Simulation summary

- Pd$_{3}$Te$_{3}$Se [Cm]: r2SCAN+SOC (remark: doubtful: it includes the strain energy of another functional's geometry) energy of mixing from Pd3Te4 and Pd3Se4 in the C2/m structure 9.540 meV/atom